Calculated properties

Compound	Space group	Theory	Remark	Result
monoclinic AlIn₂P₂Sb	Cm, monoclinic	PET-OMAD-S (machine-learned potential)	-	volume 26.3 Å³ per atom
trigonal Ba₂Fe₂O₉PbSr	P-3m1, trigonal	SevenNet-l3i5 (machine-learned potential)	doubtful: the cell and its end members may not have kept one structure	enthalpy of mixing ΔH_mix from the P-3m1 end members Ba₃Fe₂PbO₉ and Sr₃Fe₂PbO₉ -2.567 meV per atom